DFT results

An O atom (bonded to 1 Ga and 2 Zn; 3.94 Å from the defect) at an O vacancy holding one H (charge +1; as H on metal; the missing O was bonded to 1 Ga and 2 Zn; nearest metals Ga at 1.9 Å, Zn at 2.0 Å, Zn at 2.6 Å, Zn at 2.8 Å and Zn at 2.9 Å) in a-Ga-Zn-O (cation ratio Ga:Zn = 1:5) was studied in r2SCAN (remark: not checked against measurements; a learned potential made the glass; includes a lasting rearrangement of the glass; without the cell's charged background, about 0.2 eV higher per unit of positive charge; with the core hole its sign may differ), where its initial-state oxygen 1s core-electron binding energy minus its mean value in the film without defects equals -0.47 eV and its O 1s binding energy shift in the initial-state approximation, relative to the same atom without the defect equals -0.01 eV. Within r2SCAN, an O atom (bonded to 2 In, 1 Ga and 1 Zn; 2.67 Å from the defect) at interstitial H (charge -1; as H on metal; nearest metals Zn at 1.7 Å, Zn at 1.8 Å, In at 2.2 Å, Zn at 2.5 Å and In at 3.2 Å) in amorphous InGaZnO4 (remark: not checked against measurements; a learned potential made the glass; usually not the lowest form at this charge; without the cell's charged background, about 0.2 eV higher per unit of positive charge; with the core hole its sign may differ) is found to have an initial-state oxygen 1s core-electron binding energy minus its mean value in the film without defects of 0.41 eV and an O 1s binding energy shift in the initial-state approximation, relative to the same atom without the defect of -0.10 eV.